DFT results

Calculations on the etch step (*Si)(*SiH)2SiBr + Br(g) → (*SiH)2SiBr2 + *Si• (Br• breaking the Si-Si back bond) on Si(110) whose top-layer Si atoms each carry one H (1.25 nm² cell) with r²SCAN+rVV10 (remark: this method missed its lab check on barriers; a barrierless path may exist; a lower path may exist; semilocal DFT tends to lower or remove radicals' barriers; the etchant has already bound at the start; the saddle may be that of another motion; without the halogen atom's spin-orbit coupling) yield a TS energy relative to separated reactants of -0.40 eV.

Calculations on the etch step (*N)2SiF2 + HF(g) → (*N)SiF3 + *NH (HF breaking the Si-N back bond, with a neighbouring group of the surface as the proton's relay; once the site has reacted with 1 HF) on amorphous Si₃N₄ functionalized with NH₂ (4.3/nm²) and NH (4.3/nm²) (at the Si that starts bonded to F at 1.59, F at 1.61, N at 1.73 and N at 1.75 Å, whose 1.73 Å bond breaks, 1.16 nm² cell) with HSE06-D3(BJ)//r²SCAN+rVV10 (remark: r2SCAN+rVV10 missed its lab check on barriers; its edge-sharing tetrahedra may be unusually reactive; one patch of a glass that a learned potential made; one site of one small amorphous model; the surface is metastable, as it has a lower form) yield a barrier height relative to the separated reactants of 1.39 eV and a reverse barrier height of 1.49 eV.

Calculations on the reaction Ge-Ge + HF → Ge-F + H-Ge of one molecule with one Ge-Ge bond in GeSe in the amorphous state (lowest found in a search over such bonds) with r²SCAN+rVV10 (remark: barely checked against measurements; a learned potential made the glass; probably about 0.2 eV too low, to judge by coupled cluster on molecules) yield an energy of the activated complex relative to the free gas and the bare glass of 0.55 eV.

With PBE0-D3(BJ) on r²SCAN+rVV10 geometries, we obtain for the reaction As-As + HCl → As-Cl + H-As of one molecule with one As-As bond in amorphous As2Se3 (lowest found in a search over such bonds) (remark: barely checked against measurements; a learned potential made the glass; probably about 0.2 eV too low, to judge by coupled cluster on molecules; a higher saddle may lie on the way) an energy of the activated complex relative to the free gas and the bare glass of 0.56 eV.